Crystal, Symmetry, Functional, Result
K3Bi2(AsO4)3, C2/c, r²SCAN, n-type DOS effective mass 2.9 mₑ; NC (300 K) 1.2e+20 per cm³; gap to the next-higher conduction band 0.00 eV; hole effective mass 5.5 mₑ; valence-band density-of-states effective mass 7.3 mₑ; effective density of states in the valence band at 300 K 5e+20 per cm³
C18H18Bi2Br6S4, P-1, r2SCAN+rVV10, "6s-projected electron count per Bi site in the occupied bands 2.0; bismuth 6s band centre (filled states only, valence band top at zero) -10.07 eV; 6p-projected electron count per Bi site in the occupied bands 2.0; 2p-projected electron count per C site in the occupied bands 3.2; 1s-projected electron count per H site in the occupied bands 0.6; hydrogen 1s band centre (filled states only, valence band top at zero) -5.86 eV"
orthorhombic Au4ICl3, No. 35, r2SCAN+rVV10, electron effective mass along [100] 0.82 mₑ; effective electron mass in the b direction 0.89 mₑ; electron effective mass along c 1.2 mₑ
cubic AuCa2As, No. 225, r²SCAN, mean Bader basin volume V_Bader of Ca 13.9 Å^3; mean Bader basin volume V_Bader of Au 32.2 Å^3; mean Bader basin volume V_Bader of As 34.3 Å^3